Simulation summary

[r²SCAN+D3(BJ)-ATM] ordered Sc₀.₅Al₀.₅N (R3m), S_N center (next to 4 Sc), 1/16 substitution: net spin moment of the cell = 1 μB, largest spin moment on one atom = 0.106 μB
[PBEsol] ordered Sr₀.₅Ca₀.₅UO₄ (P2/m), V_O⁰ center (site 3 of 4), 24-site supercell: net spin moment of the cell = 2.001 μB
[PBEsol] Sr₃NiPbO₆ (R3̄c), Se_O center, 1/24 substitution: net spin moment of the cell = 7.926 μB, largest spin moment on one atom = 1.496 μB
[MS1] Ba₂LuBiO₆ (C2/m), Ge_Bi center, 1/4 substitution: net spin moment of the cell = 1 μB, largest spin moment on one atom = 0.187 μB